| Formula | System | Functional | Remark | Result |
|---|---|---|---|---|
| oxygen interstitial near the heterointerface of an amorphous HfO2 film on amorphous InGa3Zn2O8 | 0.7 Å into the amorphous HfO2 from interface 1, bonded to 1 O at charge +2, bonded to 2 Hf + 2 Zn at charge -2 | TASK | one site in one model; a metastable level in HSE06; the glass itself may hold the carrier; includes a wider rearrangement of the stack; the same calculation in HSE06 missed its lab check | (-1/-2) charge transition level above the VBM of amorphous InGa3Zn2O8 0.68 eV |
| N-on-O substitutional defect near the amorphous Al2O3/amorphous InGa3Zn2O8 heterointerface | 0.7 Å into the amorphous Al2O3 from interface 1, at a site bonded to 3 Al | HISS | one site in one model; the same calculation in HSE06 missed its lab check | (0/-1) charge transition level above the VBM of amorphous InGa3Zn2O8 2.78 eV |